Computed values

We ran DD-r2SCANH with spin-orbit coupling on BaHPO3 [R3m] and found that its calculated E_gap is 8.01 eV.